| compound | symmetry | experimental value | functional | elastic shear modulus [GPa] | Young's modulus [GPa] |
|---|---|---|---|---|---|
| KAuS (potassium gold sulfide) | Cmcm | - | r2SCAN+rVV10 | 11 | 27 |
| NiZnGa | P4/nmm | - | r2SCAN+rVV10 | 34 | 96 |
| Y5S7 (yttrium sulfide) | C2/m | - | r²SCAN | 41 | 105 |
| MgZnO2 | P3m1 | - | r²SCAN | 46 | 125 |
| HfPS | Immm | - | r2SCAN+rVV10 | 87 | 213 |
| rutile magnesium fluoride | - | shear modulus 53.9 GPa, Young's modulus 110 GPa | r²SCAN | 55 | 141 |
| Co-Au compound Co14Au | P4_2/mnm | - | r²SCAN | 49 | 135 |
| MgZr3N | Cmcm | - | r²SCAN | 66 | 164 |